Calculated properties

With GGA-PBEsol, we obtain for AlGa7B16 [P6/mmm] a DOS within ~0.4 eV of E_F of 0.155 states/eV per atom. With SevenNet-l3i5 (machine-learned potential), we obtain for orthorhombic CoPtO₃ (cobalt platinum oxide) [Cmmm] a volume per atom of 11.1 Å³/atom. Calculations on tetragonal Cu₃Sc₂AlSiSe₈ [P-4] with r²SCAN yield an alloy formation enthalpy from the P-4 parent compounds Cu₃Sc₃SiSe₈ and Cu₃Al₃SiSe₈ of 2.329 meV/atom. Calculations on monoclinic ZrNbV₄Ir₂ intermetallic [Pm] with r²SCAN yield a volume per atom of 15.1 Å³/atom. Calculations on a neutral Ar interstitial in hexagonal Y₁₀Ga₃Bi₃ intermetallic [P-62m] (32-atom cell) with BEEF-vdW yield a DOS within ~0.4 eV of E_F of 0.784 states/eV per atom. With r²SCAN, we obtain for a neutral vacancy on the Zr sublattice in cubic ScZrRu₂ intermetallic [Fm-3m] (32-atom cell) a mean outward NN displacement Δr around the defect of 0.030 Å and a max. displacement of host atoms of 0.099 Å. Calculations on monoclinic Ta₅Cu intermetallic [C2/m] with optB88-vdW yield a DOS within ~0.2 eV of E_F of 0.834 states/eV per atom. With LDA, we obtain for the (10-10) surface of Sc6MnAs2 [P-62m] (18.7 Å film) a computed energy gap of 0.00 eV.